{"formula": "hydroxylated α-cristobalite SiO2(101) (single silanols, 4.9 OH/nm²)", "case": "band of the umbrella of CH3 bonded to Si (2 modes per cell) at the reacting site after the step O-H* + SiMe3(OMe) → O-SiMe2(OMe)* + CH4, 1.6 nm² cell", "xc": "GGA-PBEsol", "remark": "such values missed their lab check in r2SCAN+rVV10; the product may have lower forms", "intensity-weighted mean harmonic frequency [cm⁻¹]": 1223}
{"formula": "Si(100)-(2×1), with one H on each dimer atom", "case": "band of the antisymmetric C-H stretch of CH3 bonded to C (the higher in wavenumber of 2 such; 4 modes per cell) at the reacting site after the step Si-H* + Ir(acac)3 → Si-Ir(acac)2* + Hacac, 1.2 nm² cell", "xc": "r2SCAN+rVV10", "remark": "the product may have lower forms", "intensity-weighted mean harmonic frequency [cm⁻¹]": 3135, "anharmonicity-corrected wavenumber (Morse model) [cm⁻¹]": 3007, "harmonic wavenumber with deuterium substituted for hydrogen [cm⁻¹]": 2323}
{"formula": "Ru(0001) (clean)", "case": "band of the antisymmetric deformation of CH3 bonded to C (the lower in wavenumber of 2 such; one mode per cell) at the reacting site after the step AlMe2(OiPr) → AlMe(OiPr)* + Me*, 1.0 nm² cell", "xc": "r2SCAN+rVV10", "remark": "such values missed their lab check in r2SCAN+rVV10; the product may have lower forms", "harmonic normal-mode frequency [cm⁻¹]": 1419}
{"formula": "bixbyite Y2O3", "case": "H–Ge defect pair (H_i–Ge_Y), charge +2, C1 symmetry, local vibrational mode: the highest of 3 found about its light atoms, mainly a stretch of O-H", "xc": "RPBE at r2SCAN's lattice", "remark": "rough, as the stretch pulls hard on its neighbours", "mode frequency (harmonic) [cm⁻¹]": 3205}